1. CsLiCdO2 (C2/m): GGA-PBEsol volume per atom 16.6 A^3/atom
2. Fe2Rh (Fd-3m): r²SCAN volume per atom 12.7 A^3/atom
3. Ta2Al (P-62m): r²SCAN volume per atom 17.3 A^3/atom
4. CaWS4 (I41/a): vdW-DF3-opt1 volume per atom 23.4 A^3/atom